Mg₉InBi₂ (No. 123) | r2SCAN | modulus of rigidity: 20.6 GPa | Young's modulus of elasticity: 53.5 GPa | ν: 0.30 | calculated density: 4.47 g/cc | bulk modulus (K): 43.7 GPa | universal elastic anisotropy index: 0.03
Ti₂Ni (No. 140) | r2SCAN | Ti 3d partial density of states at the Fermi level per eV per Ti atom: 1.10 | Ni 3d partial density of states at the Fermi level per eV per Ni atom: 0.37
Ta₃Nb₈ (No. 12) | r2SCAN | elastic constant C46: -11.9 GPa
Ba₂ZnBiAs (No. 11) | r²SCAN+rVV10 | elastic constant C11: 40.2 GPa | elastic constant C12: 16.4 GPa | elastic constant C13: 20.5 GPa | elastic constant C22: 75.2 GPa | elastic constant C23: 21.7 GPa | elastic constant C33: 49.7 GPa
NiSCl (No. 59) | HSE06 | theoretical minimum direct energy gap: 0.37 eV
SrCuSbS₃ (No. 55) | r2SCAN | energy spacing of the two uppermost valence bands: 0.00 eV
Y6Ru5Cu (Immm) | r2SCAN | spectral reflectance R(λ) at 450 nm: 39 % | spectral reflectance R(λ) at 550 nm: 46 % | spectral reflectance R(λ) at 633 nm: 54 % | spectral reflectance R(λ) at 650 nm: 56 %
NaZn₃(CO₃)₄ (No. 155) | r2SCAN | ΔHf: -1.53 eV/atom
Pd₂ZrIn (No. 194) | r2SCAN | plasma energy: 4.57 eV | rms electron group velocity at EF: 4.95 ×10⁵ m/s | product of resistivity and mean free path: 12.3 ×10⁻¹⁶ Ω m² | ħω_p,min: 4.14 eV | Drude plasma energy (maximum over directions): 4.78 eV | ρλ product along the best axis: 11.6 ×10⁻¹⁶ Ω m²
Cr₂N (No. 60) | r2SCAN | ratio of bulk to shear moduli (K/G): 1.24 | longitudinal elastic wave velocity (vl): 7.22 km s⁻¹ | shear wave velocity: 4.50 km s⁻¹ | average sound speed v_avg: 4.96 km s⁻¹ | θ_Debye: 676 K | κL,min: 1.9 W/m-K
Mn4AuGaC2 (P-6m2) | r²SCAN + SOC | magnetic anisotropy energy density: -0.91 MJ/m³ | anisotropy energy E_ani: -0.13 meV per magnetic atom
ZrTa2Se6 (C2/m) | r²SCAN+rVV10 | interband contribution to ε2 at 3 eV: 3.4 | interband contribution to ε2 at 5 eV: 9.9